1. gaseous MoCpMe(CO)⁺, doublet, cation of: carbonyl(cyclopentadienyl)(methyl)molybdenum: ωB97X-D3(BJ) shortest central atom–ligand distance d(Mo–C) 1.998 Å, longest Mo–C distance from the central atom to a ligand 2.320 Å, carbon–molybdenum–carbon angle 79 deg, min ∠(C–Mo–Cp) 107 deg, widest C-Mo-Cp bond angle 175 deg
2. gaseous MoCp(NO), name: (cyclopentadienyl)(nitrosyl)molybdenum: ωB97X-D3(BJ) (remark: a ground state's spin is unsure) shortest central atom–ligand distance d(Mo–C) 2.284 Å, longest Mo–C distance from the central atom to a ligand 2.413 Å, Mo–N separation 1.772 Å, Cnt–Mo–N angle (Cnt = cyclopentadienyl centroid) 134 deg
3. gaseous [MoMe5]2: PBE0-D3(BJ) (remark: a ground state's spin is unsure) shortest Mo-C bond length (center to ligand) 2.074 Å, longest Mo-C bond length, centre to ligand 2.115 Å, IAO atomic charge at the Mo center 1.22 e, q_Bader(Mo), central atom 1.70 e, internuclear distance between the central atoms 5.489 Å
4. gaseous Mo(PhEt)(CO)3⁻, doublet, anion of: tricarbonyl(ethylbenzene)molybdenum: ωB97X-D3(BJ) shortest central atom–ligand distance d(Mo–C) 1.938 Å, longest Mo–C distance from the central atom to a ligand 2.728 Å, smallest angle between two Mo–C bonds at the same Mo atom 85 deg, maximum bond angle θ(C-Mo-C) 90 deg, smallest C-Mo-PhEt angle 120 degrees, largest C-Mo-PhEt angle 130 degrees
5. gaseous Mo(PhEt)(CO)⁻, doublet, anion of: carbonyl(ethylbenzene)molybdenum: ωB97X-D3(BJ) shortest central atom–ligand distance d(Mo–C) 1.966 Å, longest Mo–C distance from the central atom to a ligand 2.272 Å, C-Mo-PhEt angle 141 degrees
6. gaseous Mo(PhEt)(CO)⁺, doublet, cation of: carbonyl(ethylbenzene)molybdenum: ωB97X-D3(BJ) shortest central atom–ligand distance d(Mo–C) 2.043 Å, longest Mo–C distance from the central atom to a ligand 2.285 Å, C-Mo-PhEt angle 125 degrees